DFT results

crystal	symmetry	system	functional	remark	result
Sn2Cd6S4TeSe3	Fmm2	-	r²SCAN	-	volume per atom 23.3 Å³ per atom
BaSrScBiO6	R3	-	MACE-MPA-0 (machine-learned potential)	-	volume per atom 14.8 Å³ per atom
huanzalaite (magnesium tungstate)	-	Sc substituting for W (Sc_W), 1-in-4 replacement	r²SCAN	-	a 4.649 angstrom; b-axis lattice constant 5.751 angstrom; c lattice constant 5.062 angstrom; doped-site bond distance d_avg, averaged over the 6 nearest neighbours 2.096 angstrom; atomic volume change ΔΩ/Ω_0 3.077 %
Al4Pd3Ca2Ge	P-4m2	Y substituting for Ca (Y_Ca), 1-in-8 replacement	LDA	-	mean density of states in a window of roughly ±0.4 eV centred on E_F 0.466 states/eV per atom
α-zinc orthovanadate	-	Te substituting for vanadium (Te_V), 1-in-4 replacement	r²SCAN	-	total magnetization of the cell 1 Bohr magnetons; maximum site-projected spin moment 0.316 Bohr magnetons
BiCoLa3(100) surface	I4/mcm	slab thickness = 3.7 Å	r²SCAN	-	work function 2.11 eV
ilmenite-type ZnTiO3	R-3	Si substituting for Zn, 1 in 8	r²SCAN	-	total magnetization of the cell 2 Bohr magnetons; maximum site-projected spin moment 0.322 Bohr magnetons
NbMo3Se6Te2	P3m1	neutral Se vacancy (site 3 of 6), 36-atom cell, from the pure elements	MS-B86bl	doubtful: it includes the strain energy of another functional's geometry	ΔE_f 2.80 eV